First-principles data

formula; space group; case; measured; method; remark; result
orthorhombic cobalt(II) orthovanadate; -; -; -; r²SCAN+U; -; "shear modulus G 60 GPa; elastic modulus 156 GPa"
Re3Ta5; P4/mmm; -; -; Ziman's formula (on r²SCAN's electron-phonon coupling, with PBEsol's spin-orbit correction); -; temperature coefficient of the phonon-limited resistivity at 300 K (r2SCAN, with any spin-orbit correction) 0.365 % per K
scheelite-type barium tungsten oxide; I4_1/a; (114) surface; -; r²SCAN+U; -; surface energy σ 0.56 J/m²
Cd2Sb2O7; Fd-3m; -; -; r2SCAN; -; magnetic moment per atom 0.00 Bohr magnetons per atom
BiCaLaO6Sr; P2_1; -; -; r²SCAN+rVV10; -; "shear modulus G 58 GPa; elastic modulus 150 GPa"
V3Co20B6; Fm-3m; -; -; r2SCAN; -; "largest local moment 1.48 Bohr magnetons; Js 0.90 T; Fermi-level spin polarization magnitude 50 %"
KSb; P2_1/c; -; density = 3.52 g/cm³ (X-ray); r2SCAN; -; "density 3.46 g/cm^3; E_compound − E_competing phases -40 meV per atom; energy of cohesion 2.28 eV atom⁻¹"
O5TeZn2; C2/c; -; -; r2SCAN; -; "Debye sound velocity 2.98 km s⁻¹; maximum sound velocity over all directions 6.80 km s⁻¹; slowest speed of sound in any crystal direction 1.84 km s⁻¹; Zac (polycrystalline) 36.6 MRayl; minimum lattice thermal conductivity at 300 K (Cahill model) 1.07 W/m·K"
Y2Rh3Sn5; Cmc21; -; -; PBEsol; -; "ρph(300 K) along the most conductive axis 18.91 uOhm cm; resistivity anisotropy ρ_max/ρ_min 9.26; Ziman resistivity ρe-ph at T = 77 K 7.89 uOhm cm; relative temperature coefficient of the electron-phonon resistivity, d(ln ρ)/dT, at 300 K 0.350 % per K; Drude scattering time τ at 300 K 12.0 fs; Drude plasma frequency ωp from PBEsol 3.12 eV"
SbTe4Th5; P4/mmm; -; -; r²SCAN+rVV10; -; "slope of wavenumber versus pressure for the highest mode at the Brillouin zone centre 2.76 cm⁻¹ per GPa; mode Grüneisen parameter of the highest-frequency zone-center phonon 1.82; pressure coefficient of the highest-frequency Raman mode 2.88 cm⁻¹ per GPa; min. mode Gruneisen parameter at Γ (wavenumbers over 50 cm⁻¹) 1.49; B (hydrostatic compression) 89 GPa; highest Γ-point phonon frequency without LO–TO splitting 136 cm-1"
GeTe3Y; R-3; -; -; r²SCAN+rVV10; -; "shear modulus G 15 GPa; elastic modulus 38 GPa"
LiCaNi2Ge2; Pmn21; (010) surface, no spin; -; r2SCAN; -; work function 4.25 eV
PrMg5; P6/mmm; -; -; anisotropic Eliashberg theory in r²SCAN; -; Tc (anisotropic Eliashberg, r2SCAN) 0.7 K
Mg2Pt; I4/mcm; (211) surface; -; r2SCAN; -; surface energy σ 1.23 J/m²
Zn3TeS2; Cc; -; -; r2SCAN; -; cell volume per atom 22.3 Å³ per atom
MoN2Na; Pbca; -; -; r2SCAN; -; "shear modulus G 23 GPa; elastic modulus 62 GPa"
LuScO3 (lutetium scandium oxide); P6_3cm; -; -; HSE06; -; computed Eg 4.72 eV
LaGeBO5 (LBGO); P3_1; -; LaGeBO5 (phase not stated): refractive index = 1.8504 (single crystal, at 404.7 nm, in the basal plane, 296 K, undoped); r²SCAN, of the electrons alone, at long wavelengths; -; "Δn 0.031; refr. index 1.858"
ZnAlSbTe; R3m; -; -; HSE06 with spin-orbit coupling where it matters, at 300 K; -; m*_DOS,h (HSE06) 0.40 mₑ
Cd3P4Rb2Sn; Cm; -; -; HSEsol; -; magnetic moment per atom 0.00 Bohr magnetons per atom
Zn4B6O13; I-43m; temperature: 300; -; Boltzmann equation in PET-MAD, on a structure that the potential relaxed and DFT didn't; -; "phonon ⟨Γ/ω⟩ at 300 K (MLIP, BTE) 0.83 %; relative contribution of four-phonon processes to the scattering of heat-carrying modes at 300 K, from the Boltzmann transport equation with a machine-learned potential 3.9 %"
AgCdO2; P-1; temperature: 300, grain: 20, mass of: Ag, mass: 197.0; -; Boltzmann equation in r²SCAN, with Ag's mass set to 197; -; mean LTC at 300 K and 20 nm grain size from BTE calculations with the r2SCAN meta-GGA after changing one element's atomic mass 2.61 W/m·K
SiNCl; Pca21; -; -; GW (G0W0 from r²SCAN); -; computed Eg 8.27 eV
Ti(CO3)2 (titanium(IV) carbonate); Pa-3; temperature: 300; -; HSE06; -; phonon thermal conductivity along c at 300 K from Boltzmann transport calculations with the HSE06 hybrid functional 1.40 W/m·K
IrLa5S4; I4/m; -; -; r2SCAN; -; B0 73 GPa
FeMg3O8Si2; Pmc2_1; -; -; r²SCAN+U; without LO-TO splitting; maximum zone-center phonon frequency (no LO-TO splitting) 985 cm-1
O8Sb2Zn3; P2_1/c; -; -; the Bethe-Salpeter equation for an X-ray absorption spectrum (on r²SCAN's bands); at one of O's 8 sites; O K-edge XANES first-peak cross section (BSE) 1.70 Mb
InN2Y3; P6_3/mmc; -; -; r²SCAN, quasi-harmonic to first order; -; "r²SCAN orientation-averaged coefficient of linear thermal expansion at 300 K 8.9 ppm/K; average linear thermal expansion coefficient from 300 to 1000 K calculated with r2SCAN 9.7 ppm/K; mode-averaged Grüneisen parameter at 300 K calculated with the r²SCAN functional 1.44; thermal pressure coefficient αK_T at 300 K calculated with r²SCAN 2.80 MPa/K"
C3HfTa2; Immm; -; -; r2SCAN; -; heat of formation -0.84 eV atom⁻¹
Zr2Te3; C2/m; -; -; r2SCAN; -; heat of formation -1.03 eV atom⁻¹
GaN2Zr3; P6_3/mmc; (10-11) surface; -; r2SCAN; -; surface energy σ 1.79 J/m²
Bi2SnSr2; P4/mbm; -; -; r²SCAN+rVV10; -; "density 6.92 g/cm^3; E_compound − E_competing phases 86 meV per atom; energy of cohesion 3.22 eV atom⁻¹; density of states at the Fermi level 0.56 per eV per atom"